formula, case, functional, remark, total electron-impact ionization cross section at 10 eV [Å²], total electron-impact ionization cross section at 12 eV [Å²], total electron-impact ionization cross section at 15 eV [Å²], total electron-impact ionization cross section at 20 eV [Å²], total electron-impact ionization cross section at 30 eV [Å²], total electron-impact ionization cross section at 50 eV [Å²]
gaseous LaCp2(SH), name: bis(cyclopentadienyl)(sulfanyl)lanthanum, binary-encounter-Bethe (BEB) theory on Hartree-Fock orbitals with an ωB97M-V threshold, not checked against measurements, 1.24, 3.66, 7.06, 13.4, 22.3, 29.5
gaseous AlCl(OH), name: chloro(hydroxo)aluminium, binary-encounter-Bethe (BEB) theory on G0W0 levels//ωB97X-D3(BJ), not checked against measurements, 0.153, 0.397, 1.54, 3.55, 6.13, 8.10